Computed values

Crystal  Symmetry  System  Theory  Remark  Result
Fe2CoZn  P4/mmm, no. 123  Fe-site Cr, 25% Cr doping  DFT-PBE  -  density of states within about 0.4 eV of the Fermi level 1.090 states/eV per atom; spin polarisation near the Fermi level 4.89 %; net spin moment of the cell 10.96 μB; largest spin moment on one atom 2.499 μB
CoPtSi4  R-3m, no. 166  Pt-site Ga, 14.3% Ga doping  r²SCAN+rVV10  -  density of states within about 0.4 eV of the Fermi level 0.202 states/eV per atom
YF  -  sheet  DFT-PBEsol  doubtful  density of states within about 0.4 eV of the Fermi level 1.084 states/eV per atom
RhNiAl2  P4/mmm  neutral Ni-on-Al antisite, 32-atom cell  DFT-PBE  -  density of states within about 0.4 eV of the Fermi level 0.453 states/eV per atom
Zr3CN  R3c, no. 161  N-site O, site fraction 1/6  DFT-r2SCAN  -  density of states within about 0.4 eV of the Fermi level 0.566 states/eV per atom
L12 HfRh3  -  Hf-site Zr, site fraction 1/8  revTPSS  -  density of states within about 0.4 eV of the Fermi level 0.834 states/eV per atom
hcp Ti  -  -  revPBE  -  density of states within about 0.4 eV of the Fermi level 1.179 states/eV per atom
Li3Au  Fm-3m, no. 225  neutral missing Li atom (next to 8 Li), calculated in a cell of 32 atoms  DFT-PBEsol  -  density of states within about 0.4 eV of the Fermi level 0.322 states/eV per atom
Pd3Li  Pm-3m  As substituting for Li, 1 in 8  DFT-PBE  -  density of states within about 0.4 eV of the Fermi level 0.833 states/eV per atom
WRe2S6  -  sheet  DFT-PBEsol  -  density of states within about 0.4 eV of the Fermi level 0.603 states/eV per atom
Si5C2Ge2Sn  R3m  -  SCAN  -  density of states within about 0.4 eV of the Fermi level 0.193 states/eV per atom
WMoPt2  Pmm2, no. 25  Mo-site Mn, site fraction 1/8  DFT-PBEsol  -  density of states within about 0.4 eV of the Fermi level 0.662 states/eV per atom; spin polarisation near the Fermi level 4.10 %; net spin moment of the cell 3.095 μB; largest spin moment on one atom 2.962 μB